First-principles data

| Formula | Symmetry | System | Functional | Remark | Result |
|---|---|---|---|---|---|
| Ag | - | r2SCAN-relaxed structure | HSE06 | - | ballistic conductance per area (across the (001) plane) 0.849 ×10¹⁵ S/m²; ballistic conductance per area (across the (110) plane) 0.904 ×10¹⁵ S/m²; ballistic conductance per area (across the (111) plane) 0.866 ×10¹⁵ S/m² |
| CsCl-type ZnSc | - | r2SCAN-relaxed structure | HSE06 | - | ballistic conductance per area (across the (001) plane) 0.620 ×10¹⁵ S/m²; ballistic conductance per area (across the (110) plane) 0.708 ×10¹⁵ S/m²; ballistic conductance per area (across the (111) plane) 0.731 ×10¹⁵ S/m² |
| NbGe<sub>2</sub> | P6<sub>2</sub>22 | r2SCAN-relaxed structure | HSE06 | - | ballistic conductance per area (across the (0001) plane) 0.401 ×10¹⁵ S/m²; ballistic conductance per area (across the (10-10) plane) 0.400 ×10¹⁵ S/m²; ballistic conductance per area (across the (11-20) plane) 0.413 ×10¹⁵ S/m²; ballistic conductance per area (across the (10-11) plane) 0.425 ×10¹⁵ S/m² |
| Hg<sub>3</sub>Li | P6<sub>3</sub>/mmc | r2SCAN-relaxed structure | r2SCAN | - | ballistic conductance per area (across the (0001) plane) 0.641 ×10¹⁵ S/m²; ballistic conductance per area (across the (10-10) plane) 0.494 ×10¹⁵ S/m²; ballistic conductance per area (across the (11-20) plane) 0.511 ×10¹⁵ S/m²; ballistic conductance per area (across the (10-11) plane) 0.607 ×10¹⁵ S/m² |
| V<sub>3</sub>GeN | Cmcm | relaxed using the r2SCAN functional, a the shortest axis and b the longest | r2SCAN | a lower, magnetic state may exist | ballistic conductance per area (across the (001) plane) 0.637 ×10¹⁵ S/m²; ballistic conductance per area (across the (100) plane) 0.600 ×10¹⁵ S/m²; ballistic conductance per area (across the (010) plane) 0.547 ×10¹⁵ S/m²; ballistic conductance per area (across the (110) plane) 0.601 ×10¹⁵ S/m²; ballistic conductance per area (across the (101) plane) 0.641 ×10¹⁵ S/m²; ballistic conductance per area (across the (011) plane) 0.656 ×10¹⁵ S/m² |
| naldrettite (Pd<sub>2</sub>Sb) | - | relaxed using the r2SCAN functional, a the shortest axis and b the longest | PBEsol | - | ballistic conductance per area (across the (001) plane) 0.258 ×10¹⁵ S/m²; ballistic conductance per area (across the (100) plane) 0.287 ×10¹⁵ S/m²; ballistic conductance per area (across the (010) plane) 0.261 ×10¹⁵ S/m²; ballistic conductance per area (across the (110) plane) 0.286 ×10¹⁵ S/m²; ballistic conductance per area (across the (101) plane) 0.282 ×10¹⁵ S/m²; ballistic conductance per area (across the (011) plane) 0.262 ×10¹⁵ S/m² |
| Ru<sub>2</sub>Si | Pnma | r2SCAN-optimized geometry with lattice parameters b < a < c | r2SCAN + SOC | - | ballistic conductance per area (across the (111) plane) 0.612 ×10¹⁵ S/m² |
| Rh<sub>7</sub>Sc<sub>4</sub>Ge<sub>6</sub> | Im-3m | r2SCAN-relaxed structure | HSE06 | - | ballistic conductance per area (across the (001) plane) 0.317 ×10¹⁵ S/m²; ballistic conductance per area (across the (110) plane) 0.330 ×10¹⁵ S/m²; ballistic conductance per area (across the (111) plane) 0.334 ×10¹⁵ S/m² |
| MoHfSi | Pnma | r2SCAN-optimized geometry with lattice parameters b < a < c | HSE06 | - | ballistic conductance per area (across the (111) plane) 0.292 ×10¹⁵ S/m² |
| Ta<sub>2</sub>LaLi<sub>2</sub>O<sub>7</sub> | I4/mmm | r2SCAN-relaxed structure | r2SCAN + SOC | - | ballistic conductance per area (across the (001) plane) 0.00564 ×10¹⁵ S/m²; ballistic conductance per area (across the (100) plane) 0.234 ×10¹⁵ S/m²; ballistic conductance per area (across the (110) plane) 0.247 ×10¹⁵ S/m²; ballistic conductance per area (across the (101) plane) 0.229 ×10¹⁵ S/m²; ballistic conductance per area (across the (111) plane) 0.244 ×10¹⁵ S/m² |
| GaCu<sub>2</sub>Sr | R-3m | - | LAK | not checked against measurements | ballistic conductance per area (across the (0001) plane) 0.222 ×10¹⁵ S/m²; ballistic conductance per area (across the (10-10) plane) 0.729 ×10¹⁵ S/m²; ballistic conductance per area (across the (11-20) plane) 0.715 ×10¹⁵ S/m²; ballistic conductance per area (across the (10-11) plane) 0.710 ×10¹⁵ S/m²; ballistic conductance per area (mean over all planes) 0.598 ×10¹⁵ S/m² |
| Li4La3Ge4 | Immm | r2SCAN structure, axes a < b < c | r2SCAN + SOC | - | ballistic conductance per area (across the (111) plane) 0.243 ×10¹⁵ S/m² |
| MgAg2Zn | Fm-3m | - | PBEsol | not checked against measurements | ballistic conductance per area (across the (001) plane) 0.865 ×10¹⁵ S/m²; ballistic conductance per area (across the (110) plane) 0.848 ×10¹⁵ S/m²; ballistic conductance per area (across the (111) plane) 0.886 ×10¹⁵ S/m²; ballistic conductance per area (mean over all planes) 0.865 ×10¹⁵ S/m² |
| IrNb | Pmma | - | TASK | not checked against measurements; the lattice has imaginary phonons at 295 K in one or more functionals | ballistic conductance per area (across the (111) plane) 1.00 ×10¹⁵ S/m²; ballistic conductance per area (mean over all planes) 0.906 ×10¹⁵ S/m² |
| hexagonal TaSi<sub>2</sub> | - | r2SCAN-relaxed structure | HSE06 | - | ballistic conductance per area (across the (0001) plane) 0.341 ×10¹⁵ S/m²; ballistic conductance per area (across the (10-10) plane) 0.365 ×10¹⁵ S/m²; ballistic conductance per area (across the (11-20) plane) 0.382 ×10¹⁵ S/m²; ballistic conductance per area (across the (10-11) plane) 0.389 ×10¹⁵ S/m² |
| L12-ordered Au<sub>3</sub>Cu | - | r2SCAN-relaxed structure | LAK | - | ballistic conductance per area (across the (001) plane) 0.748 ×10¹⁵ S/m²; ballistic conductance per area (across the (110) plane) 0.791 ×10¹⁵ S/m²; ballistic conductance per area (across the (111) plane) 0.772 ×10¹⁵ S/m² |